With MACE-MPA-0 (machine-learned potential), we obtain for YFeGe2 (No. 166) (remark: not the ground state) a volume of 17.9 Å³ per atom.

Calculations on the (100) surface of MgAg2Cu (I4/mmm) (8.0 Å film) with HSE03 yield a work function of 3.98 eV.

With r2SCAN+SOC, we obtain for Bi at the Ti position (BiTi) (site 2 of 2) in D024 TiPt3 (No. 194) (1 in 12) a substitution energy of 4.30 eV.

Calculations on Ta at the Ti position (Ta_Ti) in TiV5Sn2 (No. 115) (1 in 4) with rMS-RPBEl yield a density of states within about 0.4 eV of the Fermi level of 1.310 states/eV per atom.